{"formula": "amorphous mixed oxide of indium, gallium and zinc in the atomic proportions 2:3:1", "case": "In atom (with a share of the trapped electrons; neighbours O at 2.18, 2.20, 2.28, 2.45 and 2.45 Å; nearest metal Ga at 2.65 Å; 4.14 Å from the defect) at interstitial H (charge -1; as a hydroxyl; nearest metals Ga at 2.4 Å, Zn at 2.6 Å, In at 2.8 Å, Ga at 3.0 Å and Ga at 3.1 Å)", "xc": "LAK ΔSCF on r²SCAN geometries", "remark": "not checked against measurements; a learned potential made the glass; metals trap two of the electrons, and in HSE06 such forms are almost never as stable as charge +1; includes a lasting rearrangement of the glass; without the cell's charged background, about 0.2 eV higher per unit of positive charge", "ΔBE(In 3d) relative to the In mean in the defect-free film [eV]": -0.06}
{"formula": "amorphous In-Ga oxide (In:Ga = 1:5)", "case": "metal with a share of the trapped electrons at interstitial H (charge -1; with two electrons trapped on metals)", "xc": "r²SCAN ΔSCF", "remark": "not checked against measurements; a learned potential made the glass; without the cell's charged background, about 0.2 eV higher per unit of positive charge; some sites may ionize in a larger cell; most sites include a lasting rearrangement of the glass; most sites are probably less stable than at charge +1", "average In 3d chemical shift at 23 indium sites from the mean indium binding energy in the defect-free film [eV]": -0.44, "lower end of the range of In 3d binding-energy shifts ΔEb at 23 In sites (zero at the In mean of the film without defects) [eV]": -0.90, "Eb(In 3d, highest of 23 In sites) − Eb(In 3d, defect-free film mean) [eV]": -0.07, "In 3d XPS binding-energy shift from the element's average in the defect-free film (mean over the 3 sites 3-fold coordinated by O) [eV]": -0.46, "In 3d XPS binding-energy shift from the element's average in the defect-free film (mean over the 16 sites 4-fold coordinated by O) [eV]": -0.47, "In 3d XPS binding-energy shift from the element's average in the defect-free film (mean over the 4 sites 5-fold coordinated by O) [eV]": -0.33}
{"formula": "amorphous In-Ga-Zn oxide (In:Ga:Zn = 2:1:2)", "case": "In atom (neighbours O at 2.09, 2.18, 2.20, 2.22 and 2.33 Å; H at 1.81 Å; nearest metal Zn at 2.89 Å; 1.81 Å from the defect) at an O vacancy holding one H (charge +1; as H on metal; the missing O was bonded to 2 In and 1 Ga; nearest metals In at 2.0 Å, Ga at 2.0 Å, In at 2.1 Å, Ga at 3.2 Å and Zn at 3.6 Å)", "xc": "r²SCAN ΔSCF", "remark": "not checked against measurements; a learned potential made the glass; includes a lasting rearrangement of the glass; without the cell's charged background, about 0.2 eV higher per unit of positive charge", "ΔBE(In 3d) relative to the In mean in the defect-free film [eV]": -0.12}
{"formula": "In2O3 in the amorphous state", "case": "In atom (neighbours O at 2.06, 2.14, 2.16 and 2.18 Å; H at 1.88 Å; nearest metal In at 3.21 Å; 1.88 Å from the defect) at an O vacancy holding one H (charge +1; as H on metal; the missing O was bonded to 4 In; nearest metals In at 1.9 Å, In at 2.2 Å, In at 2.2 Å, In at 2.7 Å and In at 3.4 Å)", "xc": "r²SCAN ΔSCF", "remark": "not checked against measurements; a learned potential made the glass; without the cell's charged background, about 0.2 eV higher per unit of positive charge", "ΔBE(In 3d) relative to the In mean in the defect-free film [eV]": 0.29}
{"formula": "amorphous oxide of In and Ga in the atomic ratio 3:1", "case": "In atom (neighbours O at 2.05, 2.08, 2.11, 2.13 and 2.33 Å; nearest metal Ga at 2.99 Å; 3.94 Å from the defect) at interstitial H (charge +1; as a hydroxyl; nearest metals In at 2.4 Å, In at 2.6 Å, In at 2.6 Å, In at 2.8 Å and In at 2.9 Å)", "xc": "r²SCAN ΔSCF", "remark": "not checked against measurements; a learned potential made the glass; without the cell's charged background, about 0.2 eV higher per unit of positive charge", "ΔBE(In 3d) relative to the In mean in the defect-free film [eV]": 0.45}
{"formula": "amorphous Al2O3 film on amorphous InGaZnO4", "case": "In atom (bonded to 5 O at 2.11 to 2.38 Å; 4.4 Å from the defect's centre; 0.7 Å into the amorphous Al2O3 from the interface) at an O vacancy with added H (charge +3; 3.4 Å into the amorphous Al2O3 from the interface) in a stack", "xc": "PBEsol ΔSCF on HSE06 geometries", "remark": "atoms' shifts narrowly missed their lab check; one small model of the interface; includes a wider rearrangement of the stack; atoms move off their sites; the passivant doesn't stay bonded at the defect; the band offset between the layers probably has the wrong sign", "indium 3d binding energy minus its average over the interior of the amorphous InGaZnO4 lacking the defect [eV]": 0.82, "initial-state part of ΔEB(In 3d) w.r.t. the mean EB of interior sites in amorphous InGaZnO4 with the defect absent [eV]": 0.65, "total minus initial-state In 3d BE shift, both measured from the mean line inside the amorphous InGaZnO4 with the defect absent [eV]": 0.17}
{"formula": "amorphous oxide of In and Ga in the atomic ratio 2:1", "case": "In atom (with a share of the trapped electrons; neighbours O at 2.10, 2.18, 2.26, 2.26 and 2.33 Å; nearest metal In at 3.13 Å; 1.9 Å from the defect) at an O vacancy (charge 0; the missing O was bonded to 4 In; nearest metals In at 1.8 Å, In at 1.9 Å, In at 2.4 Å, In at 2.5 Å and Ga at 3.5 Å)", "xc": "r²SCAN ΔSCF", "remark": "not checked against measurements; a learned potential made the glass", "ΔBE(In 3d) relative to the In mean in the defect-free film [eV]": -0.55}
{"formula": "amorphous oxide of In and Zn in the atomic ratio 1:3", "case": "In atom (with a share of the trapped electrons; neighbours O at 2.15, 2.18, 2.33 and 2.50 Å; H at 2.40 Å; nearest metal Zn at 2.94 Å; 1.75 Å from the defect) at an O vacancy holding one H (charge -1; as H on metal; the missing O was bonded to 1 In and 3 Zn; nearest metals In at 1.7 Å, Zn at 1.9 Å, Zn at 2.0 Å, Zn at 2.2 Å and Zn at 3.1 Å)", "xc": "r²SCAN ΔSCF", "remark": "not checked against measurements; a learned potential made the glass; it may ionize in a larger cell; metals trap two of the electrons, and in HSE06 such forms are almost never as stable as charge +1; without the cell's charged background, about 0.2 eV higher per unit of positive charge", "ΔBE(In 3d) relative to the In mean in the defect-free film [eV]": -0.52}
{"formula": "amorphous mixed oxide of indium, gallium and zinc in the atomic proportions 3:2:1", "case": "random atom, no defects introduced", "xc": "HSE06 ΔSCF on r²SCAN geometries", "remark": "not checked against measurements; a learned potential made the glass", "mean In 3d binding energy of 16 sites minus that of all In atoms in the defect-free film [eV]": 0.05, "In 3d core-level binding energy shift relative to the In average in the defect-free film (minimum over 16 sites) [eV]": -0.52, "In 3d binding energy minus its mean over In atoms in the defect-free film, highest of 16 sites [eV]": 0.49, "1-standard-deviation spread of the In 3d XPS chemical shift over 16 sites [eV]": 0.25, "In 3d XPS binding-energy shift from the element's average in the defect-free film (mean over the 7 sites 5-fold coordinated by O) [eV]": 0.17, "In 3d XPS binding-energy shift from the element's average in the defect-free film (mean over the 8 sites 6-fold coordinated by O) [eV]": -0.08}
{"formula": "amorphous oxide of In and Zn in the atomic ratio 1:1", "case": "In atom (with a share of the trapped electrons; neighbours O at 2.07, 2.10 and 2.19 Å; nearest metal In at 2.92 Å; 1.41 Å from the defect) at an O vacancy (charge 0; the missing O was bonded to 4 In; nearest metals In at 1.4 Å, In at 2.0 Å, In at 2.4 Å, In at 2.5 Å and Zn at 3.3 Å)", "xc": "LAK ΔSCF on r²SCAN geometries", "remark": "not checked against measurements; a learned potential made the glass", "ΔBE(In 3d) relative to the In mean in the defect-free film [eV]": -0.01}
{"formula": "amorphous mixed oxide of indium, gallium and zinc in the atomic proportions 4:1:1", "case": "In atom (with a share of the trapped electrons; neighbours O at 2.17, 2.18, 2.20 and 2.26 Å; H at 2.12 Å; nearest metal In at 2.69 Å; 1.79 Å from the defect) at an O vacancy holding one H (charge -1; as H on metal; the missing O was bonded to 4 In; nearest metals In at 1.8 Å, In at 2.1 Å, In at 2.5 Å, In at 2.5 Å and Ga at 3.4 Å)", "xc": "LAK ΔSCF on r²SCAN geometries", "remark": "not checked against measurements; a learned potential made the glass; it may ionize in a larger cell; metals trap two of the electrons, and in HSE06 such forms are almost never as stable as charge +1; without the cell's charged background, about 0.2 eV higher per unit of positive charge", "ΔBE(In 3d) relative to the In mean in the defect-free film [eV]": -0.09}
{"formula": "melt-quenched amorphous InGaZnO4 (quench rate 3 K/ps)", "case": "In atom (neighbours O at 2.01, 2.02, 2.12, 2.33 and 2.43 Å; nearest metal In at 3.14 Å; 3.89 Å from the defect) at interstitial H (charge +1; as a hydroxyl; nearest metals Ga at 2.3 Å, Ga at 2.6 Å, In at 2.8 Å, Zn at 2.9 Å and In at 3.0 Å)", "xc": "LAK ΔSCF on r²SCAN geometries", "remark": "not checked against measurements; a learned potential made the glass; includes a lasting rearrangement of the glass; without the cell's charged background, about 0.2 eV higher per unit of positive charge", "ΔBE(In 3d) relative to the In mean in the defect-free film [eV]": -0.07}